Simulation summary

orthorhombic NiSi (space group Pnma), silicon vacancy (V_{Si})
functional: PBEsol + transition-state theory with r2SCAN vibrations
remark: the same calculation in r2SCAN missed its lab check on diffusion in compounds
lg D of the migrating defect in the [010] direction (b axis), D in cm² s⁻¹, 300 °C: -10.6

Al adatom on the (331) surface of fcc Al, ideal cut
functional: PBEsol + transition-state theory with r2SCAN vibrations
remark: the same calculation in r2SCAN missed its lab check
log10 of the surface-defect hopping diffusivity in cm²/s at 300 °C, parallel to [-110]: -6.1
log₁₀ δD (surface mass transport, cm³/s, 100 °C, along [-110]): -19.4
log₁₀ δD (surface mass transport, cm³/s, 300 °C, along [-110]): -16.1
log₁₀ δD (surface mass transport, cm³/s, 400 °C, along [-110]): -15.2